When Hf2ZrSi2Se (Pmmn) is calculated with DFT-LDA, the magnetization M is 0.0 μB per atom.

When LiAg24Sr7F48 (Cmm2) is calculated with HSE06 hybrid DFT (remark: the magnetic order is undecided), the largest local moment is 0.57 Bohr magnetons and the μ_0M_s is 0.01 T.

We ran DFT (PBEsol) on a (11-23)-oriented Pt2ZrAl surface (P6_3/mmc) and found that its surface energy is 2.3 J m⁻².

We ran G₀W₀@r2SCAN (with r2SCAN's spin-orbit coupling added) on GaAl2Se3 (C2/m) and found that its calculated minimum direct band gap (G0W0+SOC) is 3.14 eV and its calculated energy difference between the lowest direct and fundamental quasiparticle gaps (G₀W₀ including spin–orbit coupling) is 0.12 eV.

When a neutral Zn vacancy in Zn4Be12Se15 (I-43m) (Zn-rich) is calculated with r2SCAN+rVV10, the energy of formation is 2.1 eV.

When a neutral Mn vacancy in MnRh3Ga4 (I4/mmm) (Mn-rich) is calculated with r2SCAN meta-GGA, the energy of formation is -0.2 eV.

We ran r2SCAN meta-GGA on the (20-21) surface of La2CuAl3 (P6/mmm) and found that its work function is 3.4 eV.

When a neutral O vacancy in Al2Cr3O12 (P21/c) (O-rich) is calculated with r2SCAN meta-GGA, the energy of formation is 2.8 eV.

We ran r2SCANh on Ca2ZnMn2(CN2)5 (C2/m) and found that its formation energy from the elements is -0.6 eV/atom.

When the (11-20) surface of NaSc6Hf2N9 (R3m) is calculated with r2SCAN meta-GGA, the surface energy is 2.8 J m⁻².

When TaNi6Te2 (I4mm) is calculated with r2SCAN meta-GGA, the area-averaged γ of the equilibrium crystal shape (ECS) is 0.74 J m⁻², the percentage of total facet area from the dominant form in the equilibrium morphology is 62 %, the ECS flatness is 3.48, the crystal elongation from the Wulff construction is 1, the Wulff crystal sphericity is 0.72 and the formation energy of a 5 nm nanoparticle is -0.099 eV/atom.

When RbGdZnSe3 (Cmcm) is calculated with r2SCAN+rVV10, the largest local moment is 6.98 Bohr magnetons, the μ_0M_s is 0.00 T and the energy gain of the FM state over the most stable alternative spin configuration is -2 meV per magnetic atom.